Task: estimate the PBEsol result for Cd3 Pb1 S3 Se1 [P4/mmm, #123] (at the lattice parameters of Cd₃HgS₃Se) (remark: doubtful).
Answer: optical constant k at λ = 589 nm 1.204